{"compound": "gaseous CrO2(OiPr)2⁻", "system": "doublet, anion of: diisopropoxodioxochromium", "method": "ωB97X-D3(BJ)", "minimum Cr–O distance between central atom and ligand [Å]": 1.588, "max. central atom-ligand distance d(Cr-O) [Å]": 1.831, "smallest O–Cr–O bond angle [deg]": 97, "maximum O–Cr–O valence angle [deg]": 118}